First-principles data

According to r2SCAN, hexagonal TaSc₂CuN₄ [P6₃/mmc] has a crystallographic density Dx of 6.04 g cm⁻³, a decomposition energy ΔEd (compound minus competing phases) of 297 meV atom⁻¹ and an E_coh per atom of 6.10 eV per atom.

At the r2SCAN level, trigonal ordered In₀.₆Al₀.₄N [P3] shows a crystallographic density Dx of 5.75 g cm⁻³, a decomposition energy ΔEd (compound minus competing phases) of 75 meV atom⁻¹, an E_coh per atom of 4.47 eV per atom and a density of states at the Fermi level of 0.01 per eV per atom.

At the r2SCAN level, tetragonal SnTi₃Ho [I4/mmm] shows a crystallographic density Dx of 6.68 g cm⁻³, a decomposition energy ΔEd (compound minus competing phases) of 29 meV atom⁻¹ and a density of states at the Fermi level of 0.72 per eV per atom.

At the r2SCAN level, orthorhombic MgCaGe₂ [Pnma] shows a crystallographic density Dx of 3.90 g cm⁻³, a decomposition energy ΔEd (compound minus competing phases) of 43 meV atom⁻¹, an E_coh per atom of 3.38 eV per atom and a density of states at the Fermi level of 0.15 per eV per atom.

According to r²SCAN+rVV10, rhombohedral Pd₂Se₃ [R3̄] (spin polarisation off) has a crystallographic density Dx of 7.34 g cm⁻³, an E_coh per atom of 3.70 eV per atom and a density of states at the Fermi level of 0.538 per eV per atom.

At the r²SCAN+rVV10 level, monoclinic OsTm₄LaTe₄ [Cm] shows a crystallographic density Dx of 8.69 g cm⁻³, a decomposition energy ΔEd (compound minus competing phases) of 41 meV atom⁻¹ and a density of states at the Fermi level of 0.21 per eV per atom.

According to r²SCAN+rVV10, monoclinic RuCrO₅ [P2₁] has a crystallographic density Dx of 5.28 g cm⁻³, a decomposition energy ΔEd (compound minus competing phases) of 73 meV atom⁻¹ and an E_coh per atom of 4.96 eV per atom.

At the r²SCAN+rVV10 level, HgZn4Se5 [P21] shows a crystallographic density Dx of 6.03 g cm⁻³, a decomposition energy ΔEd (compound minus competing phases) of 12 meV atom⁻¹ and an E_coh per atom of 2.80 eV per atom.